Calculated properties

Compound	Space group	Functional	Formation energy [eV per atom]	experiment
Cu3AsS	P21/m	r²SCAN	-0.09	-
HfZnGe2	P4/nmm	r²SCAN	-0.35	-
hexagonal Ir2YK3O9	P6_3/mmc	r²SCAN	-1.71	-
hexagonal GeSi	P-6m2	r²SCAN	0.02	-
RaIrF6	R-3m	r²SCAN	-2.70	-
trigonal SbPoCl	P3m1	r2SCAN+rVV10	-0.52	-
C7H5ClO3	P21/c	r2SCAN+rVV10	-0.45	-
tetragonal SnPb2PdBa	I4mm	r²SCAN	-0.60	-
trigonal Mn4NbHf	P-3m1	r²SCAN	-0.12	-
orthorhombic RhCu2Te4	Imma	r²SCAN	-0.19	-
monoclinic BaP3NO11	P2_1/c	r²SCAN	-2.00	-
monoclinic Zn3Ru2La2	C2/m	r²SCAN	-0.32	-
tetragonal Ag4Y3Gd	P4/mmm	r²SCAN	-0.31	-
hexagonal Ni2YSrP2	P6_3/mmc	r²SCAN	-1.16	-
triclinic BiSbP	P-1	r2SCAN+rVV10	0.08	-
cubic Cu2TiZr	Fm-3m	r²SCAN	-0.10	-
tetragonal AlGa4Ag3Ba2	P-4m2	r²SCAN	-0.33	-
tetragonal Rb4OBr2	I4/mmm	r2SCAN+rVV10	-1.62	-
orthorhombic Ni6S5	Cmc2_1	r²SCAN	-0.40	Ni6S5 (phase not stated): formation enthalpy -105.6 kcal/mol (298 K)
monoclinic NbMgO3F	C2/m	r²SCAN	-3.15	-
orthorhombic AlRu2Y2	Immm	r²SCAN	-0.51	-
MnInZrS3	Cmcm	r²SCAN	-1.18	-
tetragonal PbK2Cl2F2	I4/mmm	r2SCAN+rVV10	-2.33	-
BaInAs	P4/nmm	r2SCAN+rVV10	-0.88	-